- In5Sn2 [C2/m], neutral In vacancy (site 1 of 3), 28-atom cell, In-rich: r2SCAN+SOC (remark: doubtful: it includes the strain energy of another functional's geometry) formation energy E_f 0.1 eV
- Na2AgTlF6 [R3]: DFT-r2SCAN a-axis lattice constant 5.827 Å, c 15.25 Å
- Mg2Cd2Se3Te [C2], Cu substituting for Cd, 12.5% Cu: RS-DDH calculated width of the largest electronic gap close to EF 1.327 eV, calculated E_LUMO − E_HOMO 1.071 eV, total spin magnetic moment of the cell 1 μB, largest local magnetic moment (spin contribution) 0.378 μB
- BiSb3Se4Te2 [Cm]: rVV10 (remark: without LO-TO splitting) maximum zone-center phonon frequency (no LO-TO splitting) 173 1/cm
- Au5Ag4In6 [Cm], substitutional zinc impurity at the silver site (site 3 of 4), substituted fraction x = 1/12: DFT-r2SCAN energy of substitution -0.5 eV
- In2Ga4Te3S3 [Cm], two-dimensional structure, number of layers: 1: rVV10 (remark: doubtful) ionisation energy 5.7 eV
- SrCuSb [P63/mmc]: LDA+SOC DOS near EF (about ±0.4 eV) 0.254 states/eV per atom
- Ta3Mo [Pmma], neutral tantalum monovacancy (site 2 of 3), 32 atoms/cell: DFT-r2SCAN DOS near EF (about ±0.4 eV) 0.902 states/eV per atom